Computed values

| crystal | theory | result |
|---|---|---|
| ZrN on 2.3 nm HfO2 and 0.7 nm SiO2, cap plane with 1 Ti and 1 Zr, oxygen plane with 3 vacant, contact plane with 4 vacant | VASP (PBE) | V<sub>T</sub> 0.0873 V; channel sheet carrier density 8.79 10¹²/cm²; effective WF 4.30 eV |
| TiC on 2.1 nm HfO2 and 0.5 nm SiO2, oxygen plane with 3 vacant, contact plane with 4 vacant, second plane with 1 O | Our DFT code (r2SCAN) | V<sub>T</sub> 0.762 V; log₁₀(J<sub>gate</sub>) -7.58 A/cm²; effective WF 4.96 eV |
| HfN/2.4 nm HfO<sub>2</sub>/0.5 nm SiO<sub>2</sub> gate stack with 3 C in the O layer | drift-diffusion with the PBEsol/HSE06 barrier | V<sub>T</sub> 0.241 V |
| TiN/HfO<sub>2</sub> (1.8 nm)/SiO<sub>2</sub> (0.75 nm) with 1 Al and 1 Y in the cap plane | drift-diffusion with the PBEsol barrier (HSE06 oxide band edges) | V<sub>T</sub> -0.174 V; channel sheet carrier density 13.5 10¹²/cm² |
| WC on 2.6 nm HfO2 and 0.7 nm SiO2, contact plane with 2 Re | drift-diffusion with the PBEsol/HSE06 barrier | V<sub>T</sub> 0.268 V; channel sheet carrier density 5.66 10¹²/cm² |
| NbN/1.4 nm HfO<sub>2</sub>/0.8 nm SiO<sub>2</sub> gate stack with 1 Al in the cap plane, 3 N in the oxygen plane, 4 W in the contact plane and 4 C in the second plane | VASP (PBE) | V<sub>T</sub> 0.147 V; log₁₀(J<sub>gate</sub>) -2.06 A/cm²; channel sheet carrier density 8.44 10¹²/cm²; effective WF 4.35 eV |
| MoC/2.5 nm HfO<sub>2</sub>/0.7 nm SiO<sub>2</sub> gate stack with a capping plane containing 2 Al | drift-diffusion with the PBEsol/HSE06 barrier | V<sub>T</sub> -0.730 V; channel sheet carrier density 21.3 10¹²/cm² |
| TaC on 1.2 nm HfO2 and 0.4 nm SiO2, cap plane with 1 Sc and 1 Ta, oxygen plane with 3 C | Our DFT code (LDA) | V<sub>T</sub> 0.709 V; channel sheet carrier density 0.566 10¹²/cm²; effective WF 4.89 eV; W<sub>sep</sub> 8.94 J m⁻² |
| NbC-gated 2.8 nm HfO<sub>2</sub> on 0.6 nm SiO<sub>2</sub> IL (Zr ×3 in cap plane, N ×1 in O plane) | Our DFT code (LDA) | V<sub>T</sub> 0.189 V; log₁₀(J<sub>gate</sub>) -7.29 A/cm²; effective WF 4.40 eV; W<sub>sep</sub> 4.80 J m⁻² |